Crystal & Space group & Method & Remark & Result \\
\hline
La2Co5PtAl4 & Cmmm & r²SCAN & doubtful & shear modulus (Hill average) 41.06 GPa; Young's modulus (Hill average) 101.3 GPa; highest zone-centre vibration of the computed cell 391.2 cm⁻¹; Poisson's ratio (Hill average) 0.234; longitudinal speed of sound in a polycrystal 3.963 km/s; transverse speed of sound in a polycrystal 2.336 km/s \\
Ga4PN2Sb & Pm & HISS & - & shear modulus (Hill average) 69.55 GPa; Young's modulus (Hill average) 173.2 GPa; Poisson's ratio (Hill average) 0.245; longitudinal speed of sound in a polycrystal 5.930 km/s; transverse speed of sound in a polycrystal 3.447 km/s; elastic Debye temperature 449.1 K \\
Rb$_5$KO$_2$Te & P4/mmm, no. 123 & SevenNet-l3i5 (machine-learned potential) & - & shear modulus (Hill average) 6.09 GPa; Young's modulus (Hill average) 16.01 GPa; elastic constant C11 24.49 GPa; elastic constant C12 6.59 GPa; elastic constant C13 10.20 GPa; elastic constant C33 26.27 GPa \\
ordered Cs$_{0.25}$Rb$_{0.25}$K$_{0.5}$Br & P2/m, no. 10 & PET-OMat-S+D3(BJ) (machine-learned potential) & - & shear modulus (Hill average) 6.85 GPa; Young's modulus (Hill average) 17.62 GPa; Poisson's ratio (Hill average) 0.285; longitudinal speed of sound in a polycrystal 2.664 km/s; transverse speed of sound in a polycrystal 1.460 km/s; elastic Debye temperature 142.0 K \\
Ba$_2$InSn$_3$ & Cm, no. 8 & PET-OMat-S (machine-learned potential) & - & shear modulus (Hill average) 14.63 GPa; Young's modulus (Hill average) 37.72 GPa; Poisson's ratio (Hill average) 0.289; longitudinal speed of sound in a polycrystal 2.878 km/s; transverse speed of sound in a polycrystal 1.567 km/s; elastic Debye temperature 159.6 K \\
LiMgTlO3 & Imm2 & PBEsol & - & shear modulus (Hill average) 45.87 GPa; Young's modulus (Hill average) 119.9 GPa; Poisson's ratio (Hill average) 0.307; longitudinal speed of sound in a polycrystal 4.828 km/s; transverse speed of sound in a polycrystal 2.547 km/s \\
Hg2Zn5S5Te2 & R3m & PBEsol & - & shear modulus (Hill average) 23.24 GPa; Young's modulus (Hill average) 61.92 GPa; elastic constant C11 91.53 GPa; elastic constant C12 47.49 GPa; elastic constant C13 40.51 GPa; elastic constant C33 114.2 GPa \\
AgHg$_2$GaSe$_4$ & I$\bar{4}$2m, no. 121 & PBEsol & - & shear modulus (Hill average) 16.28 GPa; Young's modulus (Hill average) 44.49 GPa; elastic constant C11 69.32 GPa; elastic constant C12 49.70 GPa; elastic constant C13 49.11 GPa; elastic constant C33 65.83 GPa \\